We ran HSE06 ΔSCF on r²SCAN geometries on Sr on Hf's site next to Sr on Hf's site in HfZrO4 (Pc) (polar orthorhombic phase, Hf and Zr in alternate (001) planes, charge -2, atom: O with 1 O at 1.50 Å, 1 Zr at 2.11 Å, 2 Sr at 2.34 to 2.47 Å and 1 Hf at 2.81 Å, 2.3 Å from the defect) (remark: such values missed their lab check) and found that its oxygen 1s core-electron binding energy minus its value at the same site in the defect-free lattice is 2.65 eV and its O 1s XPS chemical shift vs. the mean of all oxygen sites in the defect-free crystal is 2.41 eV. We ran rev-vdW-DF2 on an ordered monolayer of the alkyne C14H26 (Ge-H* + R-C≡CH → Ge-CH=CHR*, R = dodecyl) on H-passivated Ge(111) surface with one H per top-layer Ge (3.61 molecules per nm², 1 per cell) (remark: this kind of calculation missed its lab check; such changes were mostly too negative) and found that its ΔΦ (vacuum level shift, no band bending) is -0.86 eV.